Simulation summary

BaMg₃Ga₂Ge₂O₁₀Cl₂ in P1̄; HSE06 with spin-orbit coupling where it matters, over all directions; electron effective mass m* 0.38 mₑ